Within HSE06, CaMoS4 (space group I41/a) is found to have a calculated band gap of 1.31 eV. TiPtS2Se2 (space group P-3m1, no. 164) (-1.5% biaxial strain in the (11-20) plane) was studied in HSE06, where its calculated band gap equals 0.18 eV. Within r2SCAN-L, the tungsten nitride W4N3 (space group Cmmm, no. 65) is found to have a calculated band gap of 0.00 eV. Within r2SCAN, Sc3Zn2In intermetallic (space group P4/mmm, no. 123) is found to have a calculated band gap of 0.00 eV.